DFT results

* GeS2 in P4_2/nmc, no. 137, gap: HSE06, wavelength: 589, thickness: 500: r²SCAN with independent particles and HSE06's gap, at 589 nm refractive index at 589 nm, if that lies below the direct gap 2.45, birefringence at 589 nm, if that lies below the direct gap 0.025